Computed values

compound; space group; case; method; remark; result
ordered Ta0.5Nb0.5N; Imm2, No. 44; 1/1 SL; LDA; -; hole effective mass (harmonic mean over directions) 0.166 m0
zirconium disulfide (ZrS2); -; freestanding sheet, two monolayers stacked with a 180° twist, sulfur above sulfur; PBE+D3(BJ); -; "a 3.638 Å; mean NN distance 2.557 Å; thickness between the outermost atoms 9.188 Å; distance between the centres of the two layers 6.269 Å"
calcium bromide chloride (CaBrCl); P2/m, No. 10; 1/1 SL; r2SCAN; -; "mass per unit volume 2.778 g cm⁻³; mean NN distance 2.794 Å; a 6.578 Å; unit-cell parameter b 4.257 Å; unit-cell edge length c 6.654 Å; interaxial angle β in the conventional cell 94.36 degrees"
PtPdGe2; Pmn21; -; LDA; -; N(E) within ~0.4 eV of EF 0.271 states/eV per atom
Co2PdPtNi2; P3m1; 1 + 1 superlattice; PW91; -; "N(E) within ~0.4 eV of EF 1.165 states/eV per atom; spin polarization around the Fermi energy -67.74 %; maximum site-projected spin moment 1.825 μ_B"
ScInN2; R-3m; -; PET-OMat-S (machine-learned potential); -; ΔEf -0.82 eV per atom
platinum diselenide (PtSe2); -; freestanding sheet, parallel-stacked bilayer, Se on top of Pt; PET-OMAD-S+D3(BJ) (machine-learned potential); -; binding energy per unit area between the two layers 0.787 J/m2
molybdenum diselenide (MoSe2); -; freestanding sheet, parallel-stacked bilayer, Se on top of Mo; vdW-DF; doubtful; conduction band minimum below the vacuum level 4.10 eV